GLLB-SC run on SnZnS2, isolated sheet, on the lattice of SnZnSe2 finished: hole mass (harmonic mean over directions) = 1.407 m_e
PBE run on trigonal Hf2GeO6 [P-3m1, No. 164] finished: hole mass (harmonic mean over directions) = 1.021 m_e
PBE run on trigonal Hf2ZrO6 [P-3m1, No. 164] finished: hole mass (harmonic mean over directions) = 0.720 m_e
PBEsol run on monoclinic ordered YTa0.5Nb0.5O4 [C2, No. 5], -0.75% biaxial strain in the (100) plane finished: hole mass (harmonic mean over directions) = 1.868 m_e, energy relative to the unstrained cell = 1.521 meV/atom, mean in-plane stress, positive in tension = -2.412 GPa
LDA run on trigonal ordered WS1.25Se0.75 [P3m1, No. 156], -0.5% biaxial strain in the (0001) plane finished: hole mass (harmonic mean over directions) = 0.775 m_e
PBE run on Ga3PAs2 [P3m1] finished: hole mass (harmonic mean over directions) = 0.083 m_e, shear modulus (Hill average) = 42.71 GPa, Young's modulus (Hill average) = 105.8 GPa, elastic constant C11 = 131.4 GPa, elastic constant C12 = 39.50 GPa
r2SCAN run on monoclinic YSc3Al2N6 [C2, No. 5], +1% biaxial strain in the (001) plane finished: hole mass (harmonic mean over directions) = 0.414 m_e, energy relative to the unstrained cell = 3.395 meV/atom, mean in-plane stress, positive in tension = 4.847 GPa
PBE run on SrAl2ZrO6 [Imm2] (remark: doubtful) finished: hole mass (harmonic mean over directions) = 1.287 m_e
SCAN run on tetragonal ordered Ba0.5Ca0.5ZrO3 [I-42m, No. 121], on the lattice of BaSrZr2O6 (remark: doubtful) finished: hole mass (harmonic mean over directions) = 1.450 m_e
PBE+D3(BJ) run on tetragonal ordered LiCl0.8Br0.2 [I4/mmm, No. 139], at 16 GPa finished: hole mass (harmonic mean over directions) = 0.740 m_e
r2SCAN run on monoclinic CdAl4O7 [C2/c, No. 15] (remark: doubtful) finished: hole mass (harmonic mean over directions) = 1.649 m_e
SCAN run on orthorhombic Ti3N2O3 [Cmc21, No. 36], +1.6% biaxial strain in the (001) plane finished: hole mass (harmonic mean over directions) = 1.663 m_e
r2SCAN run on monoclinic PbLa2ZrO6 [P21/c, No. 14] finished: hole mass (harmonic mean over directions) = 1.665 m_e
PBE run on GaAlN2 [P3m1], -1.5% uniaxial strain along [0001] finished: hole mass (harmonic mean over directions) = 0.787 m_e, energy relative to the unstrained cell = 2.660 meV/atom, uniaxial stress, positive in tension = -4.933 GPa
PBE run on tetragonal ordered Ba0.5Sr0.5TiO3 [I4mm, No. 107], +4.5% shear strain between [001] and [100] (remark: doubtful) finished: hole mass (harmonic mean over directions) = 1.298 m_e
rSCAN run on trigonal ordered Hg0.5Zn0.5S [P3m1, No. 156] finished: hole mass (harmonic mean over directions) = 0.311 m_e
GLLB-SC run on Bi2Te3, isolated sheet, +2% uniaxial strain along a shortest lattice vector (remark: doubtful) finished: hole mass (harmonic mean over directions) = 0.352 m_e
PBEsol run on monoclinic LaAlSi2O7 [C2, No. 5] (remark: doubtful) finished: hole mass (harmonic mean over directions) = 1.630 m_e
LDA run on trigonal ScGe2SbS5 [P3m1, No. 156] finished: hole mass (harmonic mean over directions) = 0.411 m_e
SCAN run on tetragonal LuNbO4 [P-4m2, No. 115] finished: hole mass (harmonic mean over directions) = 1.497 m_e
LDA run on Cd3ZnI8, sheet finished: hole mass (harmonic mean over directions) = 0.508 m_e
PBE run on tetragonal ScTaO4 [P-4m2, No. 115], at 7.5 GPa finished: hole mass (harmonic mean over directions) = 1.107 m_e
PW91 run on trigonal MgCdSnO3 [P3m1, No. 156] (remark: doubtful: the gap is so narrow that the bands may be inverted) finished: hole mass (harmonic mean over directions) = 1.305 m_e
PBEsol run on Al2Sc5N7 [I-4m2] finished: hole mass (harmonic mean over directions) = 5.657 m_e